[r2SCAN] rutile SnO2 in P42/mnm, In on Sn's site, charge -1: In displacement from the ideal lattice site = 0.00 angstrom
[r2SCAN] α-gallia, In replacing Ga, neutral charge state: In displacement from the ideal lattice site = 0.08 angstrom
[r2SCAN] 3C-carborundum, In replacing C, q = +2, 3 unpaired spins: In displacement from the ideal lattice site = 0.00 angstrom